Simulation summary

crystal  case  functional  remark  segregation energy from a substitutional site in bulk Rh (negative if bound) [eV]
tin at the Σ7 (321)[1̄11] symmetric tilt grain boundary in fcc rhodium  Rh substitutional site, 3.4 Å off the boundary plane, 1 solute/0.81 nm²  r2SCAN  this method missed its lab check  -0.09